Computed values

When CGe3Si6 [Cm] is calculated with r²SCAN+rVV10, the E_f is 0.19 eV atom⁻¹.
When CoGa2Mn3W2 [I4mm] is calculated with r²SCAN, the E_f is 0.07 eV atom⁻¹.
When AlAsAu2S4 [P1] is calculated with r²SCAN (remark: doubtful: it relaxed to a cell whose proportions differ from the given one's by over 8%), the E_f is -0.38 eV atom⁻¹.
We ran PET-MAD-S 1.6 (machine-learned potential) on CsSe4TlY2 [P-6m2] and found that its E_f is -1.84 eV atom⁻¹.
When As2GaIn2P [I-4m2] is calculated with r²SCAN, the E_f is -0.39 eV atom⁻¹.
When AuIr2Zn3 [Cmmm] is calculated with optB86b-vdW (remark: doubtful: it includes the strain energy of another functional's geometry), the E_f is -0.19 eV atom⁻¹.
When O2RbSb [C2/c] is calculated with MACE-MPA-0+D3(BJ) (machine-learned potential), the E_f is -1.72 eV atom⁻¹.
We ran mBEEF on ordered Ge0.5Si0.5HfSb [P-4m2] and found that its E_f is -0.50 eV atom⁻¹.
When CuMgP [P6_3mc] is calculated with HSE (remark: doubtful: it includes the strain energy of another functional's geometry), the E_f is -0.47 eV atom⁻¹.
When ordered Hf0.5Ti0.5Pd3Zn2 [I4/mmm] is calculated with r²SCAN, the E_f is -0.60 eV atom⁻¹.
We ran HSE on AlRu7 [P-6m2] (remark: doubtful: it includes the strain energy of another functional's geometry) and found that its E_f is -0.10 eV atom⁻¹.
We ran HSE on Au2NiZn [Fm-3m] and found that its E_f is -0.09 eV atom⁻¹.
When Zn2SnSiAs4 [I-42m] is calculated with LDA, the E_f is -0.15 eV atom⁻¹.
When Ba2La4O3S5 [Cm] is calculated with r²SCAN+D4 (remark: doubtful: it includes the strain energy of another functional's geometry), the E_f is -2.83 eV atom⁻¹.
We ran GGA-PBEsol on Lu4P4PdPt3 [Fmm2] and found that its E_f is -1.30 eV atom⁻¹.
We ran r²SCAN+D3(BJ) on AgHS [Aem2] and found that its E_f is -0.16 eV atom⁻¹.
When ordered Zn1.5Cd0.5GaPN4 [P1] is calculated with HSE, the E_f is -0.41 eV atom⁻¹.
When Ag4GeZn2 [Cmmm] is calculated with HSE, the E_f is 0.06 eV atom⁻¹.
We ran rVV10 on LaMnSi [P4/nmm] and found that its E_f is -0.43 eV atom⁻¹.
We ran GGA-PBEsol on Y2AgCu [P4/mmm] and found that its E_f is -0.26 eV atom⁻¹.
When GeN2Ti3 [P6_3/mmc] is calculated with PET-MAD-S 1.6 (machine-learned potential), the E_f is -1.57 eV atom⁻¹.
We ran BLYP on CaCd2Cs2Se4 [C2/m] (remark: doubtful: it includes the strain energy of another functional's geometry) and found that its E_f is -1.19 eV atom⁻¹.
When CuInSb2 [Cmmm] is calculated with HSE (remark: doubtful: it includes the strain energy of another functional's geometry), the E_f is 0.09 eV atom⁻¹.
We ran r²SCAN+SOC on barium hafnium sulfide [C2/m] and found that its E_f is -2.12 eV atom⁻¹.